Calculated properties

| formula | space group | case | functional | remark | result | expt. |
|---|---|---|---|---|---|---|
| orthorhombic MoIrO₅ | Amm2, no. 38 | (010) facet, 7.9 Å film | revPBE | - | density of states within about 0.2 eV of the Fermi level 0.333 states/eV per atom | - |
| tetragonal ordered ZnS₀.₈Te₀.₂ | I4̄m2, no. 119 | (100) facet, 7.8 Å film | r2SCAN+D3(BJ) | doubtful: the cells may differ in a second way, such as a distortion that only some of them made, so their differences needn't come from the stated change | electron affinity 3.33 eV | - |
| AlZr₂C MAX phase | - | (112̄0) facet, 4.9 Å film | r²SCAN | - | work function 3.43 eV | - |
| orthorhombic ordered Hf₀.₅Ti₀.₅O₂ | P2₁2₁2, no. 18 | neutral oxygen monovacancy (next to 1 Hf and 2 Ti), 24-atom cell | HSE | - | calculated widest gap near the Fermi level 3.407 eV; calculated gap between filled and empty levels 0.905 eV | Hf0.5Ti0.5O2 (orthorhombic, Pbcn): optical gap = 3.42 eV (nanostructure, nanocrystalline sputtered film, allowed indirect transition, optical transmission) |
| L12 Ag₃Mg | - | - | GGA-PBEsol | - | density of states within about 0.2 eV of the Fermi level 0.283 states/eV per atom; mean Fermi velocity 12.68 10⁵ m/s | - |
| 2H-MoS₂ | P6₃/mmc, no. 194 | neutral molybdenum interstitial, 24-atom cell, S-rich | revTPSS | doubtful: it includes the strain energy of another functional's geometry | defect formation energy 5.24 eV | - |
| hexagonal Fe₃Mo | P6₃/mmc, no. 194 | - | GGA-PBEsol | - | lattice constant a 5.051 Å; lattice constant c 4.048 Å; density 9.784 g/cm³; mean distance to the nearest neighbour 2.457 Å; shortest distance between two atoms 2.434 Å | - |
| tetragonal SiGe₂N₄ | I4̄2d, no. 122 | - | r2SCAN+D3(BJ) | - | calculated widest gap near the Fermi level 3.127 eV; calculated gap between filled and empty levels 3.127 eV | - |
| hexagonal ZnSe | - | (101̄0) facet, 10.4 Å film | HSE06@PBE | - | electron affinity 3.62 eV | ZnSe (F-43m): electron affinity = 4.09 eV (300 K) |
| ferroelectric LiTaO3 | R3c | (11-20) surface, 10.4 Å film | MACE-MPA-0 (machine-learned potential) | - | surface energy 1.15 J/m2 | - |
| HfZrTiN3 | Imm2 | (010) surface, 6.7 Å film | GGA-PBE | doubtful: it includes the strain energy of another functional's geometry | surface energy 1.38 J/m2 | - |
| rhombohedral NbLiO₃ | R3c, no. 161 | (112̄0) facet, 7.7 Å film | GGA-PBE | doubtful: it includes the strain energy of another functional's geometry | surface energy 1.02 J/m2 | - |
| HP3-SiS₂ | - | (110) facet, 8.0 Å film | SevenNet-l3i5 (machine-learned potential) | - | surface energy 0.48 J/m2 | - |
| trigonal SnGe₄Si | P3m1, no. 156 | neutral antisite germanium on the silicon sublattice, 24-atom cell, from the pure elements | optB86b-vdW | doubtful: it includes the strain energy of another functional's geometry | defect formation energy -0.11 eV | - |
| rhombohedral In₂GaScO₆ | R3, no. 146 | - | DFT-LDA | - | shear modulus (Hill average) 75.60 GPa; Young's modulus (Hill average) 200.9 GPa; elastic constant C11 329.2 GPa; elastic constant C12 171.7 GPa; elastic constant C13 131.1 GPa; elastic constant C33 257.4 GPa | - |
| beta-Si₃N₄ | - | neutral nitrogen monovacancy (site 1 of 2), 28-atom cell | PBE0 | doubtful | calculated widest gap near the Fermi level 1.965 eV; net spin moment of the cell 0.000 μB; largest spin moment on one atom 0.000 μB | undoped Si3N4 (amorphous): band gap = 5.0 eV (stoichiometric) |
| Rh2O3 | R-3c | (0001) surface, 4.7 Å film | r2SCAN+D3(BJ) | - | surface energy 1.85 J/m2 | - |
| Ag3Zn | Pm-3m | (111) surface, 4.6 Å film | GGA-PBEsol | doubtful | density of states within about 0.2 eV of the Fermi level 0.399 states/eV per atom | - |
| cubic SnMg₂ | - | - | RPBE | doubtful | density of states within about 0.2 eV of the Fermi level 0.075 states/eV per atom | - |
| rhombohedral Cd₂NF | R3̄m, no. 166 | (112̄0) facet, 6.9 Å film | PET-OMat-S (machine-learned potential) | - | surface energy 0.77 J/m2 | - |
| tetragonal Ni₂Cu₄CoPt | P4/mmm, no. 123 | - | PET-OMat-S (machine-learned potential) | - | volume 12.0 Å³/atom | - |
| HfTiSe4 | P-3m1 | - | optB88-vdW | - | bulk modulus 36 GPa | - |
| monoclinic Ba₃P₄ | Cc, no. 9 | neutral barium monovacancy (site 2 of 2), 28-atom cell, P-rich | PBE+D3(BJ) | doubtful: it includes the strain energy of another functional's geometry | defect formation energy 2.07 eV | - |
| orthorhombic GeS | Pnma, no. 62 | isolated sheet, 1 layer | rev-vdW-DF2 | doubtful | cleavage energy 0.50 J/m2 | - |